Simulation summary

crystal  space group  functional  electron density-of-states effective mass [m₀]  300 K effective density of conduction-band states N$_C$ [per cm³]  energy of the next conduction band above the lowest one [eV]  effective mass of holes [m₀]  m$_{dh}$* [m₀]  effective density of states at the valence band edge at room temperature [per cm³]
Na3Ag5Cl8  R-3m  r2SCAN  0.34  4.9e+18  1.41  0.86  3.3  1.5e+20